HSE06 predicts that substitutional B on the Si site with added H near the Si₃N₄/Si(001) interface (z = 9.3 Å into Si, with z = 0 at interface 1) (remark: one site in one model; not checked against measurements) has a BE w.r.t. interstitial H at 8.5 Å into Si (BE > 0 if bound, EF = E_VBM of Si) of 0.92 eV, a binding energy EB (reference: H interstitial 8.5 Å into the Si, EF = (EC + EV)/2 in Si, positive means bound) of 0.92 eV and an energy cost of moving the bound H to an interstitial site 8.5 Å into the Si when the Fermi level lies at the Si conduction band minimum (CBM) of 0.38 eV.